PET-MAD-S 1.6 (machine-learned potential) predicts that Zn$_3$Hg$_2$S$_4$Te (space group Imm2, No. 44) ((001) biaxial strain, ε = -0.8%) has an energy relative to the unstrained cell of 0.549 meV/atom and a mean in-plane stress, positive in tension of -0.481 GPa.